First-principles data

nickel palladium arsenide NiPd₃As₈ in No. 148 / r2SCAN / lightness in the CIE L*a*b* color space: 81 / a* coordinate in CIELAB color space: 0.00 / CIELAB b*: -1 / C* value in CIELAB color space: 1
yttrium scandium palladium oxide YSc₂PdO in No. 123 / r2SCAN / lightness in the CIE L*a*b* color space: 73 / a* coordinate in CIELAB color space: -5 / CIELAB b*: 8 / C* value in CIELAB color space: 9
intermetallic SrRh₂Al₃ in No. 63 / r2SCAN / lightness in the CIE L*a*b* color space: 78 / a* coordinate in CIELAB color space: 1 / CIELAB b*: 11 / C* value in CIELAB color space: 11
intermetallic ScZr₃Ru₄ in No. 166 / r2SCAN / lightness in the CIE L*a*b* color space: 75 / a* coordinate in CIELAB color space: 3 / CIELAB b*: 2 / C* value in CIELAB color space: 4